At the DFT-LDA level, CsCuTiSe3 (P2_1/m) (remark: doubtful: it includes the strain energy of another functional's geometry) shows a heat of formation of -1.01 eV atom⁻¹.
According to r2SCAN+rVV10, Ba3Hf3As2P4 (P-1) has a heat of formation of -1.32 eV atom⁻¹.
According to rev-vdW-DF2, Bi2Sb2S3Se3 (Pmc2_1) (remark: doubtful: it includes the strain energy of another functional's geometry) has a heat of formation of -0.36 eV atom⁻¹.
At the HSE06+D3(BJ) level, SiGe3S4 (Cm) shows a heat of formation of -0.40 eV atom⁻¹.
At the DFT (PBEsol) level, RhTaO4 (P2/c) shows a heat of formation of -1.97 eV atom⁻¹.
At the MS-B86bl level, Ta4TiNb4 (Fmmm) (remark: doubtful: it includes the strain energy of another functional's geometry) shows a heat of formation of 0.02 eV atom⁻¹.
At the r2SCAN meta-GGA level, Cu2GeSSe2 (Cmc2_1) shows a heat of formation of -0.32 eV atom⁻¹.
At the r2SCAN+rVV10 level, Y2Ni2Ga (Immm) shows a heat of formation of -0.57 eV atom⁻¹.
At the DFT-LDA level, Nb3Si2 (P4/mbm) (remark: doubtful: it includes the strain energy of another functional's geometry) shows a heat of formation of -0.68 eV atom⁻¹.
At the HSE06 hybrid DFT level, BaIrGe (P4/nmm) (remark: doubtful: it includes the strain energy of another functional's geometry) shows a heat of formation of -0.70 eV atom⁻¹.
According to rev-vdW-DF2, SrCaIr4In4 (Cmmm) has a heat of formation of -0.29 eV atom⁻¹.
At the r2SCAN+SOC level, MoPd2 (Cmcm) (remark: doubtful: it includes the strain energy of another functional's geometry) shows a heat of formation of -0.08 eV atom⁻¹.
According to PET-OMat-S+D3(BJ) (machine-learned potential), W2Mo2S2Te5Se (Cm) has a heat of formation of -0.41 eV atom⁻¹.
At the r2SCAN+D4 level, In2Ga6Se7S (Cm) shows a heat of formation of -0.68 eV atom⁻¹.
At the r2SCAN+SOC level, MgAgSn (F-43m) (remark: doubtful: it includes the strain energy of another functional's geometry) shows a heat of formation of -0.16 eV atom⁻¹.
According to DFT (PBEsol), Li4Ba2Cd4Si3Ge (Cm) has a heat of formation of -0.36 eV atom⁻¹.